First-principles data

Within DFT-r2SCAN, Al3MnRu2 in #164 is found to have a density of 6.98 g/cm³, an energy above competing phases of -24 meV/atom, a cohesive energy of 5.11 eV/atom and a states at Fermi level of 0.18 per eV per atom.

Within DFT-r2SCAN, SrCd2O3 in C2/m is found to have a density of 7.00 g/cm³, an energy above competing phases of 10 meV/atom and a cohesive energy of 3.90 eV/atom.